Computed values

1. InGaTe3 [#169]: DFT (PBEsol) mean electron mass 0.53 electron masses
2. KAgTlAlS4 [I-4]: PET-OMat-S (machine-learned potential) energy of formation -0.64 eV per atom
3. Zr4Pt7Ge6 [Im-3m], at 2.5 GPa: DFT (PBEsol) density of states within about 0.4 eV of the Fermi level 0.723 states/eV per atom
4. BaMgAu2Zn [#5]: optB88-vdW (remark: doubtful: it includes the strain energy of another functional's geometry) energy relative to the I-4m2 order 11.32 meV/atom
5. CoNi2CuSn4 [#156], shear strain of +1.12% between the [0001] and [11-20] directions: PET-MAD-S 1.6 (machine-learned potential) energy relative to the unstrained cell 0.472 meV/atom, shear stress 0.793 GPa
6. BaAg2As2 [#139], at a pressure of 1 GPa: DFT (r2SCAN) density of states within about 0.2 eV of the Fermi level 0.337 states/eV per atom
7. Rb2MnFeC6N6 [#225], fixed Cs2MnFeC6N6 cell: DFT (LDA) (remark: doubtful: a control may not isolate what it is meant to, or may not be quite as described) net moment 0.31 μB per atom
8. ZnHgS2 [#11]: rev-vdW-DF2 volume 23.6 Å³ per atom
9. Nb3Co2Mo2 [R-3m]: DFT (r2SCAN) volume 15.3 Å³ per atom
10. CsBaI3 [Cmcm]: DFT (PBEsol) hole mass (harmonic mean over directions) 1.179 m_e
11. InHOSe [#11]: MS2 energy of formation -0.98 eV per atom
12. LuFe2CoC [#123], fixed ScFe2CoC cell: SevenNet-l3i5 (machine-learned potential) elastic constant C44 53.81 GPa, Poisson's ratio (Hill average) 0.363, longitudinal speed of sound in a polycrystal 5.457 km/s, transverse speed of sound in a polycrystal 2.530 km/s, elastic Debye temperature 377.3 K
13. lithium thioantimonate [#139], at a pressure of 6 GPa: SevenNet-l3i5 (machine-learned potential) volume 16.2 Å³ per atom
14. Hf2CrN [#194]: PET-OMat-S (machine-learned potential) (remark: not the ground state) elastic constant C44 60.07 GPa, Poisson's ratio (Hill average) 0.268, longitudinal speed of sound in a polycrystal 4.484 km/s, transverse speed of sound in a polycrystal 2.524 km/s, elastic Debye temperature 335.7 K
15. Heusler TaCo2Al, (001) biaxial strain, ε_∥ = +1%, ε_⊥ = 0: PBEsol+DMFT largest lasting moment of a d shell in the paramagnet 0.514 μB, largest instantaneous moment of a d shell 1.464 μB, mass enhancement of the quasiparticles 1.931
16. SnGe2C3Si2 [P1]: DFT (r2SCAN) energy of formation 0.35 eV per atom